{"formula": "c-CH2CH2CHCHCH/Ru(0001)", "xc": "rev-vdW-DF2", "remark": "this method missed its lab check", "ΔEf [CH4(g)/H2(g) reference] [eV]": 3.50}